Crystal  System  Theory  Mean bond distance around B atoms in the domain interior [angstrom]  Average bond length of B at the domain wall [angstrom]  Average B bond length in the activated state for wall propagation [angstrom]
the 180° domain wall on (10-10) in wurtzite BN  the zigzag inversion boundary IDB*, at -4% biaxial strain across the polar axis  r2SCAN+rVV10  1.525  1.518  1.507